{"formula": "4H-carborundum", "case": "Fe_C, 4H polytype, quasi-cubic (k) C site, charge state +1, 1 unpaired electron, Fe relaxed off-site into an interstitial-beside-vacancy configuration, no free-carrier scattering, 1×10²⁰ cm⁻³, direction-averaged", "xc": "r²SCAN + T-matrix and Boltzmann transport", "remark": "this method missed its lab check on dopants that give free carriers; the defect's scattering is probably a little low; leaves out scattering by the defect's spin or reorientation; may not be converged in the phonon mesh", "LTC at 300 K with the defect modelled solely by changes in interatomic force constants [W m-1 K-1]": 181}
{"formula": "α-gallium sesquioxide", "sg": "R-3c", "case": "La_Ga, charge state 0, optimized geometry with off-center La, 1E20 defects/cc, directional average", "xc": "PBEsol (partly with r²SCAN force constants) + T-matrix and Boltzmann transport", "remark": "the same calculation in r2SCAN missed its lab check; the change in the bonds probably reaches beyond the atoms calculated", "κ_ph at 300 K for a 20 nm phonon-boundary scattering length [W m-1 K-1]": 5.04, "κ_ph at 300 K for a 100 nm phonon-boundary scattering length [W m-1 K-1]": 7.34, "κ_ph at 300 K for a 1000 nm phonon-boundary scattering length [W m-1 K-1]": 10.5}
{"formula": "bixbyite diindium trioxide", "case": "Be_In, Be displaced from the C2 In site on relaxation, q = +3, without phonon-carrier scattering, 1×10²⁰ defects/cm³", "xc": "PBEsol (partly with r²SCAN force constants) + T-matrix and Boltzmann transport", "remark": "the same calculation in r2SCAN missed its lab check on dopants that give free carriers", "phonon thermal conductivity at 300 K with the defect's mass mismatch but unchanged force constants [W m-1 K-1]": 12.2}
{"formula": "wurtzite aluminium nitride", "sg": "P6₃mc", "case": "Fe_Al, charge state +2, 3 unpaired electrons, free-carrier scattering neglected, defect concentration 1 × 10²⁰ cm⁻³, directionally averaged", "xc": "r²SCAN + T-matrix and Boltzmann transport", "remark": "this method missed its lab check on dopants that give free carriers; leaves out scattering by the defect's spin or reorientation; rough, as its electronic state depends on the k-points; the force constants are rough", "phonon thermal conductivity at 300 K with the defect's mass mismatch but unchanged force constants [W m-1 K-1]": 229}
{"formula": "hexagonal gallium mononitride", "case": "Pb_Ga, defect charge -1, conc. 1E20 cm-3, w/o free-carrier scattering, directional avg.", "xc": "HSE06 (partly with r²SCAN force constants) + T-matrix and Boltzmann transport", "remark": "the same calculation in r2SCAN missed its lab check on dopants that give free carriers; the defect's scattering is probably a little low", "LTC at 300 K with the defect modelled solely by changes in interatomic force constants [W m-1 K-1]": 106}